zirconium-doped wurtzite GaN (18.8% of the cation sites) with 6.25% compensating cation vacancies (stress-free, one quasi-random Ga36Zr9N48 cell) was studied in DFT-PBEsol (remark: not checked against measurements), where its c-axis longitudinal acoustic velocity with piezoelectric stiffening equals 6.93 km/s.
the clean MgO(100) surface with an adsorbed Ta_5 cluster (lowest form found, unreacted with the surface) was studied in r²SCAN+rVV10 (remark: this method missed its lab check), where its island binding energy per atom with respect to well-separated adatoms (> 0 if bound) equals 3.40 eV, its detachment energy of one atom to an isolated adatom equals 4.64 eV, its formation energy per atom with respect to bulk metal equals 2.96 eV, its E_b/n relative to isolated gas-phase atoms (positive = bound) equals 5.34 eV and its dissociation energy into adsorbed 3-atom and 2-atom clusters equals 5.99 eV.
A surface Ir atom (bonded to O and 9 Ir, and to N of the adsorbate; 1.1 Å below the adsorbate-free surface's top heavy atom; one of 2 alike) beside adsorbed atomic N on Ir(111)-(2×2) with 0.25 ML of O in fcc sites (coverage 0.98 per nm²) was studied in r²SCAN ΔSCF on r²SCAN+rVV10 geometries, where its Ir 4f7/2 XPS peak position on a Fermi-referenced binding-energy scale calibrated with one measured line equals 60.99 eV, its Ir 4f7/2 core-level shift with respect to the substrate line equals 0.18 eV, its Ir 4f7/2 initial-state shift vs. the substrate line equals 0.10 eV and its final-state relaxation term in BE(Ir 4f7/2) − BE(substrate Ir 4f7/2) equals 0.08 eV.
A Ga atom (neighbours O at 1.86, 1.86, 1.87 and 1.89 Å; nearest metal Zn at 3.01 Å; 2.33 Å from the defect) at an O vacancy (charge +1; the missing O was bonded to 2 Ga and 1 Zn; nearest metals Zn at 1.8 Å, Ga at 1.9 Å, Ga at 2.3 Å, Zn at 2.8 Å and Ga at 3.4 Å) in amorphous GaZnO_x (Ga/Zn = 1/2) was studied in DFT (r2SCAN) (remark: a learned potential made the glass; it may ionize in a larger cell; this form is never the stable one in HSE06), where its s-like net spin within the atom's PAW radius equals 0.004 electrons, its atomic p spin population (PAW sphere) equals 0.001 electrons and its d-orbital spin population in the atom's PAW sphere equals 0.001 electrons.